Computed values

compound & symmetry & system & functional & result \\
\hline
Fe7Mn & Fm-3m, #225 & - & r²SCAN & maximum local spin moment 3.567 μB \\
AlYO3 & Imma, #74 & -3% uniaxial strain along [100] & r²SCAN & first-shell Y bond distance (max.) 2.335 Å; average transverse strain 0.652 % \\
GaAl3As3Bi & Pmm2, #25 & - & HSE & theoretical electronic band gap 1.12 eV \\
ordered Cd0.6Hg0.4Se & R3m, #160 & - & GGA-PBEsol & formation energy -0.42 eV atom⁻¹ \\
Zr2HfN & C2, #5 & - & r²SCAN & distance from hafnium to the closest atom in its first coordination shell 2.236 Å; first-shell Hf bond distance (max.) 2.237 Å \\
Mg2Co3Ga & R-3m & +1% biaxial strain in the (0001) plane & r²SCAN+rVV10 & atomic volume 14.0 Å^3/atom \\
Pt2CaB2C & I4/mmm, #139 & - & r²SCAN & atomic volume 12.9 Å^3/atom \\
Au2Rb3Cs3Br4 & C2/m, #12 & - & GGA-PBEsol & one-third of the trace of the high-frequency dielectric tensor 3.014; static refractive index n(0) averaged over directions 1.736 \\
MgZr3 & I4/mmm & +1.5% biaxial strain in the (001) plane & HSE & theoretical electronic band gap 0.00 eV \\
MgCd3S3Se & P3m1 & at 1 GPa & HSE & theoretical electronic band gap 2.04 eV \\
Ga3NiCu2Zr3 & P-62m, #189 & - & r²SCAN & theoretical density 7.736 g/cc; mean nearest-neighbour distance 2.556 Å; a-axis lattice constant 6.515 Å; c 3.904 Å; mean bond length between the Cu site and its 9 nearest neighbours 2.684 Å \\
CdMgSSe & P3m1, #156 & -0.5% biaxial strain in the (0001) plane & r²SCAN & εzz (z normal to the (0001) plane) 0.440 % \\
H4PF & P-43m, #215 & - & GW (G0W0@PBEsol) & theoretical electronic band gap 7.35 eV \\
SnAg5 & P-62m, #189 & +2% biaxial strain in the (0001) plane & vdW-DF-cx & density of states N(E) averaged over approximately EF ± 0.2 eV 0.330 states/eV per atom \\
ordered Ga0.5Al0.5Sb & R3m, #160 & - & r²SCAN & bulk modulus K 54 GPa \\
ScGe2 & Cmcm, #63 & - & HISS & density of states N(E) averaged over approximately EF ± 0.2 eV 0.317 states/eV per atom \\